* W2TaB3 (space group Cmcm, No. 63): Meep, on r2SCAN+D4 wire-grid extinction ratio (ER) at λ = 248 nm 38.3 dB, WGP transmittance at 248 nm 42 %
* InTbF4 (001) surface (space group Cm, No. 8): r2SCAN surface energy γ 0.02 J/m2
* MnNaAs (space group P4/nmm, No. 129): r2SCAN mass per unit volume 4.14 g/cm^3, formation energy with respect to competing phases -174 meV/atom, crystal binding energy relative to isolated atoms 3.08 eV/atom; vs experiment: density 4.09 g/cm³ (Cu2Sb type, measured density)
* NbZr2 (space group P-3m1, No. 164): r2SCAN net magnetic moment μ 0.00 Bohr magnetons per atom
* In2RhCa (space group Cmcm, No. 63): r2SCAN average volume per atom 22.2 Å³/atom
* Ni2SmSi2 (105) surface (space group I4/mmm, No. 139), spin polarization neglected: PBEsol work function Φ 3.82 eV
* CuAs2Te2 (space group R-3m, No. 166): rev-vdW-DF2 ΔEf 0.07 eV/atom
* MgGeO3 (space group P63/mmc, No. 194), spin polarization neglected: r2SCAN+U mass per unit volume 4.63 g/cm^3; vs experiment: MgGeO3 (ilmenite, R-3): density 4.97 g/cm³
* Bi3NaS5 (space group P-1, No. 2): r2SCAN, of the electrons alone, at long wavelengths n_max − n_min 0.426, index of refraction 3.143
* Ta5Re4Ni (space group P4/m): r2SCAN theoretical electronic band gap 0.00 eV
* Li6NiSc2O7 (space group P-1): r2SCAN+rVV10 mass per unit volume 3.10 g/cm^3, formation energy with respect to competing phases 49 meV/atom, crystal binding energy relative to isolated atoms 5.18 eV/atom
* Mn3N (space group P6322, No. 182): r2SCAN, harmonic highest phonon frequency calculated with r2SCAN 567 cm-1, lowest r2SCAN vibrational frequency among modes that double the unit cell (negative for an imaginary mode) 91 cm-1, edge wavenumber ratio ν_high/ν_low for the first gap in the r2SCAN lattice vibration spectrum (1 in the absence of a gap) 1.06, r2SCAN harmonic volumetric specific heat at 298 K 3.02 MJ/(m³·K)